Simulation summary

formula & symmetry & method & remark & result \\
\hline
Tb3Au3Sb4 & I-43d & DFT-HSE06 & 4f levels left out & theoretical lowest direct bandgap 1.12 eV; theoretical band-gap energy (incl. SOC) 0.85 eV; theoretical minimum direct band gap with spin-orbit coupling 1.00 eV \\
V4Co5Sb5 & I-4 & DFT-HSE06 & - & theoretical lowest direct bandgap 1.72 eV; theoretical band-gap energy (incl. SOC) 1.33 eV; theoretical minimum direct band gap with spin-orbit coupling 1.70 eV \\
TlAc2US6 & R3 & DFT-HSE06 & - & theoretical lowest direct bandgap 1.96 eV \\
MgMnTi2O6 & R3 & DFT-HSE06 & - & theoretical lowest direct bandgap 3.54 eV \\